Compound  System  Functional  Remark  Result
amorphous Si<sub>4</sub>O<sub>5</sub>N<sub>2</sub> network  reaction Si-O + HBr → Si-Br + H-O of one molecule with one Si-O bond, one site picked for a low-lying TS, d(Si–O) = 1.62 Å, ∠Si–O–Si = 132°, attacked Si bound to 2 O + 2 N, leaving O to 2 Si  transition-state theory on r2SCAN+rVV10  not checked against measurements; a learned potential made the glass; the attacked bond doesn't fully break; no tunnelling or back reaction  log10(A/s⁻¹) at 25 °C (ZPE term included in A) 11.3; log10 of the first-order rate constant in s⁻¹ at 400 °C for a molecule adjacent to the bond 4.8; log10 of the reaction rate per bond in s⁻¹ at 400 °C, in equilibrium with the gas at 1 bar 0.5; log10(A/s⁻¹) at 400 °C (ZPE term included in A) 11.7; log10 of the first-order rate constant in s⁻¹ at 900 °C for a molecule adjacent to the bond 7.8; log10 of the reaction rate per bond in s⁻¹ at 900 °C, in equilibrium with the gas at 1 bar 2.5
densified amorphous SiO2  reaction Si-O + HCl → Si-Cl + H-O of one molecule with one Si-O bond, at one 1.65 Å bond picked for a low product, with the attacked Si bonded to 4 O, and the leaving O to 2 Si at an angle of 123° to the bond  transition-state theory on r2SCAN+rVV10  not checked against measurements; the glass is a bond-switching model; no tunnelling or back reaction  log10(A/s⁻¹) at 900 °C (ZPE term included in A) 13.0